Formula  Space group  measured  Theory  Formation energy [eV per atom]
monoclinic FeZnSi₂O₆  C2/c  -  r²SCAN+U+rVV10  -2.5
rhombohedral WO₃ (tungsten trioxide)  R3c  WO3 (yellow, P21/c): formation enthalpy = -200.8 kcal/mol, or -2.177 eV/atom (298 K)  r2SCAN  -2.3
PrPd2Si2  I4/mmm  -  r2SCAN  -1.0
Y5Ga2Bi2  Cmce  -  r2SCAN  -0.9
YFeAl4  P21/m  -  r2SCAN  -0.3
monoclinic K₃NpO₆  P2₁/c  -  r2SCAN  -2.1
monoclinic Cu₇Li₅  C2/m  -  r2SCAN  0.0
orthorhombic Rh₃Ho₂Si₅  Ibam  -  r2SCAN  -1.0
monoclinic LuKGe₂O₆  C2/c  -  r²SCAN+rVV10  -2.5
monoclinic IrNb₁₅C₈  Cm  -  PBEsol  -0.5
rhombohedral Al₃O₃N  R3̄m  -  r2SCAN  -2.8
orthorhombic VAgK₂Se₄  Fddd  -  r²SCAN+rVV10  -1.0